First-principles data

rhombohedral zirconium tantalum carbide (ZrTaC2) (space group R-3m) was studied in r2SCAN, for the best-conducting or the mean polarisation (remark: above a zero of ε1 at 1.88 eV that is too damped to count), where its first plasmon energy Ep (best-conducting or mean polarisation) equals 17.61 eV.

orthorhombic sodium tungsten oxide (Na3W2O7) (space group Cmc21) (wavelength: 633, thickness: 10) was studied in PBEsol, for the best-conducting or the mean polarisation, where its first plasmon energy Ep (best-conducting or mean polarisation) equals 1.67 eV.

orthorhombic NaLi2Ba3Ag2Po2Te6 (space group Cmm2) was studied in r2SCAN+rVV10, for the best-conducting or the mean polarisation, where its first plasmon energy Ep (best-conducting or mean polarisation) equals 2.07 eV.

rhombohedral intermetallic LiPd2Al4 (space group R3m) was studied in r2SCAN, for the best-conducting or the mean polarisation, where its first plasmon energy Ep (best-conducting or mean polarisation) equals 16.17 eV.